Calculated properties

Q: What does r²SCAN-D4//PBE0-D3(BJ) give for the gas-phase reaction RhF3 + H2 → RhHF2 + HF (remark: not checked against measurements; oxidative addition wasn't searched)?
A: The enthalpy of activation at 298 K (one step, relative to separated reactants) is 20.4 kJ mol⁻¹.

Q: What does r²SCAN-D4//PBE0-D3(BJ) give for the gas-phase reaction Al(nBu)Cl2 → AlHCl2 + C4H8 (C4H8: 1-butene) (remark: the same calculation in ωB97M-V missed its lab check; the saddle lies below the separated products)?
A: The ΔH‡_298K for a single step is 120.3 kJ mol⁻¹.

Task: estimate the RPBE//PBE0-D3(BJ) result for the gas-phase reaction Rh(EtCp)(cod) → Rh(CH3)(cod) + cyclo[C(CH2)CHCHCHCH] (cod: 1,5-cyclooctadiene) (remark: the same calculation in ωB97M-V missed its lab check on main-group barriers; a bond opens before this saddle, over an unknown barrier).
Answer: activation enthalpy ΔH‡ at 298 K, one step 248.0 kJ mol⁻¹

Q: What does r²SCAN-D4//PBE0-D3(BJ) give for the gas-phase reaction Ti(NEt2)4 + H2S → Ti(NEt2)3(SH) + HNEt2 (remark: not checked against measurements; the barrier from the reactants' complex may be much higher)?
A: The enthalpy of activation at 298 K (one step, relative to separated reactants) is -12.0 kJ mol⁻¹.